Computed values

We ran r²SCAN on an O atom (bonded to 2 In and 2 Zn; 3.95 Å from the defect) at interstitial H (charge -1; as a hydroxyl; nearest metals Zn at 2.1 Å, Ga at 2.4 Å, In at 2.5 Å, Zn at 2.6 Å and Zn at 2.7 Å) in a-InGaZnO4 (remark: not checked against measurements; a learned potential made the glass; metals trap two of the electrons, and in HSE06 such forms are almost never as stable as charge +1; includes a lasting rearrangement of the glass; without the cell's charged background, about 0.2 eV higher per unit of positive charge; with the core hole its sign may differ) and found that its initial-state chemical shift of the O 1s binding energy from its mean in the defect-free film is 0.92 eV and its ΔE_B(O 1s, initial state) with respect to the same site in the defect-free cell is 0.33 eV.
We ran r2SCAN+rVV10 on rescaled rev-vdW-DF2 geometries on a substitutional boron impurity on a host site 2.3 Å below the stepped (10-15) face of ruthenium (remark: the same calculation in rev-vdW-DF2 missed its lab check on pure metals) and found that its E_subst for B replacing Ru, with μ(B) = E(BH3, gas) − (3/2)E(H2, gas) and μ(Ru) = E(solid Ru) per atom is 0.14 eV and its E_segr from a like site at 3.9 Å depth to this site (negative if exothermic) is -0.87 eV.
When the gas-phase reaction Cu(acac)(NMe3) → Cu(acac) + NMe3 (acac: acetylacetonato) is calculated with a collision-limit estimate on CCSD(T)//PBE0-D3(BJ) (remark: not checked against measurements), the log₁₀ of the upper-bound high-pressure-limit rate coefficient in s⁻¹ at 200 °C is 2.6, the log₁₀ of the upper-bound high-pressure-limit rate coefficient in s⁻¹ at 300 °C is 5.4 and the log₁₀ of the upper-bound high-pressure-limit rate coefficient in s⁻¹ at 400 °C is 7.3.
We ran HSE06-D3(BJ)//r2SCAN+rVV10 on the etch step F2(g) → 2 F (together on a further Si), with the surface's Si-Si and Si-H parted (the first reaction of F2 near the Si-Si dimer bond of (*Si)2(*SiH)SiF) on Si(100)-(2×1), with one H on each dimer atom (1.18 nm² cell) (remark: not checked against measurements) and found that its pre-reaction adsorption energy, negative for a bound state is -0.05 eV.
We ran r2SCAN on r2SCAN+rVV10 geometries on intact adsorbed SiMe2(NMe2)2 on bare Mo(110) surface (areal coverage of 0.89 per square nanometer) (remark: at best metastable, as a reacted form is lower) and found that its Φ (with adsorbate) is 2.88 eV.
When Zn-Hf co-doped wurtzite GaN with 4.17% Zn and 4.17% Hf on the cation sites (no applied stress, one SQS realization with cell contents Ga44Zn2Hf2N48) is calculated with HSE06 (remark: not checked against measurements), the thickness coupling coefficient kt² is 2.1 %.
We ran r²SCAN on Pca2₁ ZrO2 with 3.12% Ca on cation sites, compensated by vacancies on 1.56% of O sites ((001) layer strained biaxially by 0%, random alloy modelled by a single Zr31CaO63 SQS, no domain walls, long axis as 1 and polarization direction as 3, fluorite taken as the nonpolar reference) (remark: not checked against measurements) and found that its stiffness matrix element C11 is 342 GPa, its stiffness matrix element C22 is 373 GPa, its stiffness matrix element C33 is 373 GPa, its stiffness matrix element C23 is 125 GPa, its stiffness matrix element C13 is 105 GPa and its stiffness matrix element C12 is 134 GPa.
When Mg on Al's site next to interstitial H in alpha-Al2O3 [R-3c] (charge -1, spin 1/2, about C3 symmetry, nucleus: Al with 6 O at 1.86 to 1.98 Å, 3.66 Å from the atom with the most spin, mean of 3 alike) is calculated with DD-PBE0 on HSE06 geometries (remark: this charge is never the stable one; the isotropic part lacks core polarization), the ²⁷Al isotropic hyperfine coupling constant is 4.70 MHz and the axial part b of the aluminum-27 hyperfine interaction (A∥ = A_iso + 2b) is 0.68 MHz.
When Co2P [Pnma] is calculated with rev-vdW-DF2 (remark: not checked against measurements; a lower electronic state may exist), the formation energy (from solid Co and black phosphorus) is -0.5 eV per atom.
When Al0.83Sc0.17N:In (12.5 cat%), layered hexagonal structure with the layers fixed flat (no applied stress, one SQS realization with cell contents Al34Sc8In6N48) is calculated with PBEsol (remark: not checked against measurements), the energy relative to the wurtzite phase is 159.4 meV per formula unit.
When the intrinsic SF on (111) in C [Fd-3m] (ε_xx = ε_yy = +2%, with x and y in the plane) is calculated with PBEsol on r2SCAN geometries (remark: not checked against measurements), the planar fault energy is 362 mJ/m².
We ran HSE06 on the Ti_i defect in 4H-SiC (4H polytype, charge +1, spin 3/2, about C3v symmetry, nucleus: Ti with 6 C at 2.12 to 2.34 Å and 6 Si at 2.22 to 2.47 Å, part of the defect and with the most spin) (remark: transition-metal guests' couplings missed their lab check; the orbital term is left out, and may be large) and found that its axial component of the ⁴⁷Ti hyperfine tensor, (A∥ − a_iso)/2 is -0.19 MHz.
We ran r2SCAN ΔSCF on r2SCAN+rVV10 geometries on an O atom (in ClMoO2; bonded to Mo, and to Hf of the surface) of the adsorbed product of the step O-H* + MoO2Cl2 → O-MoO2Cl* + HCl on hydroxylated monoclinic HfO2(001), with 7.6 bridging OH per nm² (coverage 0.95 per nm²) (remark: not checked against measurements; the product may have lower forms) and found that its O 1s CLS vs. Mo-bonded O in gas-phase MoO2Cl2 is -2.34 eV, its initial-state term of ΔE_B(O 1s) relative to O attached to Mo in MoO2Cl2 gas is -0.89 eV and its final-state component ΔE_final of the O 1s shift from O bonded to Mo in MoO2Cl2 gas is -1.45 eV.
When monoclinic (P21/c) Hf0.5Zr0.5O2 with Zn on 3.12% of the cation sites and compensating vacancies on 1.56% of the O sites (clamped to the polar phase's (001) plane at -2% biaxial strain, in its own lowest orientation, one quasi-random Zr16Hf15ZnO63 cell) is calculated with r²SCAN (remark: not checked against measurements), the shortest cell edge in the pseudocubic setting is 4.948 angstrom, the intermediate pseudocubic lattice constant is 5.155 angstrom and the longest cell edge in the pseudocubic setting is 5.385 angstrom.
When the etch step (*N)2(*NH)SiF + CH2F2(g) → (*N)2SiF2 + *NH(CH2F) (CH2F2 breaking the Si-N back bond (to *NH)) on β-Si3N4(0001) terminated with 6.0 NH2/nm² and 6.0 NH/nm² (periodic surface cell, 1.50 nm² in area) is calculated with HSE06-D3(BJ)//r2SCAN+rVV10 (remark: r2SCAN+rVV10 missed its lab check on barriers; other bonds change too), the reverse activation barrier, E_a,rev is 2.14 eV.
When the V_Si–B_Si center in zinc blende Si0.5Ge0.5 (an ordered alloy, charge -1, spin 1, about Cs symmetry, nucleus: Si with 4 Ge at 2.40 to 2.41 Å, 6.19 Å from the atom with the most spin, mean of 2 alike) is calculated with PBEsol on HSE06 geometries (remark: the isotropic part lacks core polarization), the Fermi-contact hyperfine coupling a for silicon-29 is -5.76 MHz and the axial spin-dipolar term b of the ²⁹Si A-tensor (A∥ = a_iso + 2b) is -1.07 MHz.
When the reaction Rh(cod)Cp(g) + 69/2 H2O2(g) → Rh(s) + 13 CO2(g) + 43 H2O(g) (cod: 1,5-cyclooctadiene) is calculated with r2SCAN+rVV10//rev-vdW-DF2 (remark: this method missed its lab check, putting depositions too far uphill), the electronic energy of reaction is -110.64 eV, the Gibbs free energy of reaction at 200 °C and 1 bar partial pressure of each gas is -124.80 eV, the Gibbs free energy of reaction at 300 °C and 1 bar partial pressure of each gas is -127.61 eV and the Gibbs free energy of reaction at 400 °C and 1 bar partial pressure of each gas is -130.33 eV.
When the V_Si defect in Si2N2O [Cmc21] (N↑ − N↓ equivalent to 1 μB at q = -3 and 0 μB at q = -4) is calculated with HSE06 (remark: an unsure charge correction), the trap level E_t − E_v (-3/-4) is 4.45 eV and the trap depth E_c − E_t (-3/-4) is 2.15 eV.
When the reaction Ti(N(CH3)2)2Cl* → Ti(N(CH3)2)2* + Cl* on Si-terminated C54-TiSi2(111) is calculated with rev-vdW-DF2 (remark: this method puts whole depositions too far uphill), the reaction energy at infinite separation of the adsorbed species is 0.46 eV.
When the initial uptake of bis(tert-butylimido)bis(dimethylamido)molybdenum after the inhibitor aniline (100 Pa; a layer with a one-molecule gap in each cell wherever it stays) on bare Mo(110) vs. amorphous Si3N4 (4.3 nm⁻² NH2, 4.3 nm⁻² NH) (precursor gas at 10 Pa) is calculated with transition-state theory on rev-vdW-DF2//r2SCAN+rVV10 (no better than guessing on published processes) (remark: this method missed its lab check on sticking probabilities; first steps on ideal surfaces, not a film's selectivity; one patch of a glass that a learned potential made; the limits are for a further step that takes 1 s or no time; the slab has a lower form; this approach missed its lab check on selectivity; uptake on Mo(110) is rough), the lower bound on log10(r_uptake on Mo(110) / r_uptake on Si3N4) at 150 °C is 1.9, the lower bound on log10(r_uptake on Mo(110) / r_uptake on Si3N4) at 250 °C is -1.2, the lower bound on log10(r_uptake on Mo(110) / r_uptake on Si3N4) at 350 °C is -3.3, the upper limit of log10 of the uptake rate on Mo(110) over that on Si3N4 at 150 °C is 4.6, the upper limit of log10 of the uptake rate on Mo(110) over that on Si3N4 at 250 °C is 3.5 and the upper limit of log10 of the uptake rate on Mo(110) over that on Si3N4 at 350 °C is 2.8.
When an O atom (bonded to 1 In and 3 Zn; 2.99 Å from the defect) at interstitial H (charge -1; as H on metal; nearest metals In at 2.0 Å, In at 2.1 Å, Zn at 2.4 Å, Zn at 2.6 Å and Zn at 2.7 Å) in In-Zn-O in the amorphous phase (In:Zn at. ratio 1:3) is calculated with LAK on r2SCAN geometries (remark: such values missed their lab check; a learned potential made the glass; usually not the lowest form at this charge), the ¹⁷O QCC (C_Q) is -2.48 MHz.
When the gas-phase reaction MoOCl4 + SiF(OH)(OSiH3)2 → MoO(OSiF(OSiH3)2)Cl3 + HCl (second reactant: a molecular model of a silanol beside a fluoride; surface modeled: silica) is calculated with ωB97X-D3(BJ), the entropy of the singlet transition state relative to the separated reactants at 298 K and 1 bar is -217.3 J/(mol K) and the ZPE contribution to ΔH‡ relative to the separated reactants on the singlet surface is -6.6 kJ mol⁻¹.
We ran r2SCAN ΔSCF on r2SCAN+rVV10 geometries on a Ga atom (in ClGa; bonded to Cl, and to 2 Ru of the surface) of reacted GaCl3 (split into ClGa (on Ru) and 2 × Cl (on Al and Ru)) on clean (110)-oriented RuAl surface (areal coverage of 1.00 per square nanometer) (remark: its lab check passed, but had no case like this; its calibration, in a metal, may not carry over; other products may be lower) and found that its Ga 2p3/2 core-level binding energy (CLBE, Fermi-level reference, aligned to one measured peak) is 1116.45 eV.
We ran ωB97X-D3(BJ) on gaseous BMe2Br⁺ (doublet, cation of: bromodimethylborane) and found that its highest spin population of a single coordinated methyl group from Hirshfeld analysis is 0.29 and its Hirshfeld ρ_s(Br) is 0.61.
We ran r2SCAN+rVV10 on the reaction Hf(NMe2)4 → C8H23HfN4* + H* (by C-H scission; Hf(NMe2)4 = tetrakis(dimethylamido)hafnium) at a full inhibitor layer of butanethiol (bound by BuSH → C4H9* + S* + ½ H2; 2.7 per nm²), less one molecule per cell, on bare W(110) (1.48 nm² cell) (remark: not checked against measurements; an unconfirmed saddle) and found that its ΔE‡ relative to the separated reactants is -0.61 eV, its surface reaction barrier starting from the adsorbed state is 0.56 eV and its transition-state destabilization by the inhibitor (positive if raised), inhibited minus uninhibited surface at their respective best sites is 3.01 eV.
When a short-circuited Cu(111)/wurtzite Al0.75Y0.25N(0001)/Cu(111) capacitor (film: 8 cation layers, single domain, alloy ordering: zigzag minority-cation chains, electrodes: FCC Cu strained to film, interfaces: abrupt) is calculated with r2SCAN+rVV10 (remark: not checked against measurements), the electrode ε_2 (lower principal value, matched to film, tensile +) is -3.6 % and the higher principal epitaxial strain of the electrode on the film (tensile positive) is 0.2 %.
When gaseous WF4(NH2)⁻ (triplet, anion of: amidotetrafluorotungsten) is calculated with ωB97X-D3(BJ), the shortest W–F bond length (central atom to ligand) is 1.919 angstrom, the maximum centre-to-ligand W–F distance is 2.013 angstrom, the W–N interatomic distance is 1.936 angstrom, the F-W-F bond angle (min.) is 90 degrees, the ∠(F–W–F)_max is 179 degrees and the smallest F–W–N bond angle is 89 degrees.
When the reaction O-[C4H12NSi]* + HfCp(OMe)3 → O-Hf(C5H5)(OMe)2* + [C4H12NSi]OMe (HfCp(OMe)3 = (cyclopentadienyl)trimethoxohafnium) at a full inhibitor layer of bis(dimethylamino)dimethylsilane (bound by SiMe2(NMe2)2 + H* → SiC4H12N* + C2H7N; 2.1 per nm²) on non-crystalline SiO2 with 4.1 surface OH groups per square nanometer (1.45 nm² of surface per supercell) is calculated with ωB97M-V//r2SCAN+rVV10 (remark: not checked against measurements; one patch of a glass that a learned potential made; the slab has a lower form), the reaction energy to the adsorbed products, relative to the separated reactants is -0.25 eV.
We ran B2GP-PLYP-D3(BJ)//ωB97X-D3(BJ) on the gas-phase dissociation Cu(acac)(CO) → Cu(CO) + acac (acac: acetylacetonato) (remark: not checked against measurements) and found that its bond cleavage energy at 0 K is 4.80 eV.
When gaseous Si(OH)4 (name: tetrahydroxysilane) is calculated with binary-encounter-Bethe (BEB) theory on Hartree-Fock orbitals with an ωB97M-V threshold (remark: not checked against measurements; its ionization threshold is unsure), the total ionisation cross section σ_ion for 12 eV electrons is 0.0196 Å², the total ionisation cross section σ_ion for 15 eV electrons is 0.401 Å², the total ionisation cross section σ_ion for 20 eV electrons is 1.92 Å², the total ionisation cross section σ_ion for 30 eV electrons is 4.90 Å², the total ionisation cross section σ_ion for 50 eV electrons is 7.87 Å² and the total ionisation cross section σ_ion for 70 eV electrons is 8.95 Å².
We ran PBE0-D3(BJ) on the gas-phase reaction WCl5(OtBu) → WCl5 + OtBu (remark: not checked against measurements; spin-orbit coupling is treated only roughly) and found that its bond dissociation enthalpy at 298 K is 274.4 kJ mol⁻¹ and its reaction entropy ΔS_r (298 K, 1 bar) is 188 J/(mol K).
When near-interfacial oxygen vacancy in the HfO2/GaN(0001) system (a-HfO2/GaN(0001) Ga-face, interface 1, 2.5 Å into the a-HfO2, site bonded to 3 Hf) is calculated with HSE06 (remark: one site in one model; a metastable level; the defect moves or rebonds away from this site; this method missed its lab check; includes rebonding), the ΔQ between the relaxed geometries of charge states +1 and 0 is 13.0 amu^½ Å.